formula & space group & functional & remark & energy of mixing from TaPtAl and TaPtIn in the F-43m structure [meV/atom] \\
\hline
Ta4Pt4Al3In & P-43m & LDA & doubtful: it includes the strain energy of another functional's geometry & 2.603 \\